Simulation summary

## adsorbate-free Ru (0001) facet, surface Ru atom (bonded to 9 Ru, and to O and C of the adsorbate; level with the adsorbate-free surface's top heavy atom; one of 3 alike) beside intact adsorbed tricarbonyl(2,3-dimethylbutadiene)ruthenium, coverage 0.99 per nm²
r2SCAN+rVV10 results
remark: at best metastable, as a reacted form is lower
length of the shortest ruthenium–ruthenium bond: 2.55 Å
largest bonded Ru–Ru distance: 2.77 Å
interatomic distance of the Ru-O bond (substrate to adsorbate): 2.13 Å
interatomic distance of the Ru-C bond (substrate to adsorbate): 2.14 Å